DFT (r2SCAN) gives GeSiO4 (C2) a lattice constant a of 8.893 Å, a lattice constant b of 5.022 Å and a lattice constant c of 8.405 Å.